Calculated properties

With r²SCAN+rVV10, we obtain for galena (lead sulfide) an E<sub>f</sub> of -0.67 eV/atom. In experiments on it, the formation enthalpy is -100.4 kJ/mol (298 K).